Hf2VIn (P4/mmm), +1% biaxial strain in the (001) plane by N12 → density of states N(E) averaged over approximately EF ± 0.2 eV 1.076 states/eV per atom, mean Fermi velocity ⟨vF⟩ 2.774 10⁵ m/s, E(ε) − E(0) 1.700 meV/atom, average in-plane normal stress (+ tensile, − compressive) 1.224 GPa
tetragonal CHN (I4mm), at 0.5 GPa by r2SCAN+D3(BJ) → lowest zone-center optical phonon frequency (negative if imaginary) 232.2 cm-1
L12 AgPt3, +2.25% uniaxial strain along [111], other dimensions held by r2SCAN meta-GGA (remark: doubtful) → E(ε) − E(0) 7.627 meV/atom
ZrCrGe (I4/mmm) by r2SCAN meta-GGA (remark: not the ground state; doubtful) → calculated density 7.355 g/cm^3, mean nearest-neighbour (NN) spacing 2.604 Å, cell length a 3.754 Å, c-axis length 13.83 Å, average distance from the Cr site to its 8 nearest neighbors 2.600 Å
GeSi2 (P-3m1) by r2SCAN meta-GGA → calculated minimum direct band gap 0.813 eV
Mo4NbTi3 (P4/mmm, #123) by PET-OMat-S (machine-learned potential) → heat of formation 0.0 eV per atom
Zn2PbO3 (Immm, #71) by vdW-DF-cx (remark: without LO-TO splitting) → highest phonon wavenumber at q = 0 (without LO–TO splitting) 523 cm-1
Nb3TeI7 (P3m1, #156), +1.6% uniaxial strain along [11-20], other dimensions held by HSE06+D3(BJ) → calculated minimum direct band gap 1.200 eV
SbGaO3 (Pnma, #62) by GGA-PBEsol → photon energy at which the absorption coefficient reaches 10 μm⁻¹ 2.597 eV, reflectivity R(λ = 589 nm) 26.65 %, refractive index n (λ = 589 nm) 3.134, 589 nm extinction coefficient 0.018, refractive index n (λ = 193 nm) 2.067, 193 nm extinction coefficient 1.733
Cu2Ag (I4/mmm), on the lattice of Pd2Ag by DFT-LDA → density of states N(E) averaged over approximately EF ± 0.2 eV 0.335 states/eV per atom, mean Fermi velocity ⟨vF⟩ 9.525 10⁵ m/s
W3TaS5Se3 (Cm, #8) by rev-vdW-DF2 → calculated band gap 0.0 eV
AuTi5 (P4/mmm, #123) by HSE06 hybrid DFT → average volume per atom 17 A^3/atom
GaOs2W (P4/mmm, #123) by MACE-MPA-0 (machine-learned potential) → lowest zone-center optical phonon frequency (negative if imaginary) 86.76 cm-1
Cd2TaN3 (C2/m), +1.6% uniaxial strain along [100] by HSE06 hybrid DFT (remark: doubtful) → directional harmonic mean hole mass ⟨1/mh*⟩⁻¹ 0.657 m_0
NbCoPb2O6 (Fm-3m, #225) by DFT-LDA (remark: doubtful: it includes the strain energy of another functional's geometry) → heat of formation -1.9 eV per atom
Zn2Be2STe3 (Pmm2, #25), at 2 GPa by PBEsol+U → photon energy at which the absorption coefficient reaches 10 μm⁻¹ 3.132 eV, reflectivity R(λ = 589 nm) 26.98 %, refractive index n (λ = 589 nm) 3.161, 589 nm extinction coefficient 0.040, refractive index n (λ = 193 nm) 1.689, 193 nm extinction coefficient 2.771